| crystal | symmetry | system | method | result |
|---|---|---|---|---|
| NiCrO₄·H₂O | C2/c | at 300 K | r²SCAN+U | 100 × F_cubic/F_harmonic at classical thermal displacements 16; four-phonon scattering as a percentage of all scattering of heat-carrying phonons 32; percentage of lattice thermal conductivity from wave-like tunnelling 12 |
| CaBi | P6₃/mmc | - | DFT-r2SCAN | plasma frequency ωp 4.7 eV; square root of the mean-square Fermi velocity 1.07 ×10⁶ m/s; logarithmic moment ωln of the Eliashberg function 8.2 meV; α²F(ω)/ω-weighted RMS phonon energy 12 meV; Eliashberg function moment 2∫ω α²F(ω) dω 56 meV²; energy below which phonons contribute 50% of the EPC constant λ 7.2 meV |
| Hg₃BeS₄ | I-42m | - | DFT-r2SCAN | frequency of the most intense Raman mode 57 cm-1; percent area of the most intense Raman band 32; Raman efficiency of the strongest peak 4200 ×10⁻⁹ per cm per sr; sum of the scattering efficiencies of all Raman lines 13000 ×10⁻⁹ per cm per sr; mean optical dielectric constant 7.93 |
| NiAs-type NiBi | - | - | DFT-r2SCAN | Tc (μ* = 0.10) 0.23 K; Tc (μ* = 0.16) 0.00 K |
| ZnNiSnO4 | Imma | - | r²SCAN+U | rms displacement of Zn along the a axis at 298 K 0.075 Å; Zn rms displacement from equilibrium along b, ⟨u_b²⟩^(1/2), at 298 K 0.074 Å; Zn c-axis RMS displacement at 298 K 0.074 Å; rms displacement of Ni along the a axis at 298 K 0.066 Å; Ni rms displacement from equilibrium along b, ⟨u_b²⟩^(1/2), at 298 K 0.067 Å; Ni c-axis RMS displacement at 298 K 0.065 Å |
| ordered Mg₀.₅Cd₀.₅GeP₂ | I-4 | - | DFT-r2SCAN | Kurtz–Perry effective second-harmonic generation coefficient dKP 72.2 pm/V; max. d_SHG (all polarizations parallel) 98.7 pm/V; Miller δ 0.118 pm/V |
| BaMn(BO₃)₂ | R-3 | - | r²SCAN+U and HSE06 | high-frequency relative permittivity 3.95; ε_ion 6.93; refractive index 1.99; birefringence magnitude 0.283; sub-bandgap reflectance 0.109; optical polarizability 13.9 Å³ per formula unit |
| Cu₂Nb₈O₂₁ | C2/m | - | DFT-r2SCAN | rms atomic displacement of copper per Cartesian direction at 298 K 0.139 Å; rms atomic displacement of niobium per Cartesian direction at 298 K 0.056 Å; rms atomic displacement of oxygen per Cartesian direction at 298 K 0.080 Å |